[PBE0-D3(BJ)//ωB97X-D3(BJ)] ion-pair production in the gas phase (e + GaCl(NH2) → GaCl⁺ + NH2⁻ + e) (remark: not checked against measurements): thermochemical reaction threshold ΔE(0 K) = 10.64 eV
[r2SCAN-D4//ωB97X-D3(BJ)] the gas-phase dissociative ionization e⁻ + ZrCl(OMe) → ZrCl + OCH3⁺ (rearranged) + 2 e⁻ (remark: not checked against measurements; a ground state's spin is unsure): thermochemical reaction threshold ΔE(0 K) = 12.43 eV
[B2GP-PLYP-D3(BJ)//ωB97X-D3(BJ)] gas-phase dissociative electron attachment e⁻ + YMe3 → YMe2 + CH3⁻ (remark: not checked against measurements): thermochemical reaction threshold ΔE(0 K) = 2.75 eV
[r2SCAN-D4//ωB97X-D3(BJ)] gas-phase dissociative electron attachment e⁻ + InCl3(NMe3) → InCl2(NMe3)⁻ + Cl (remark: not checked against measurements): thermochemical reaction threshold ΔE(0 K) = 1.49 eV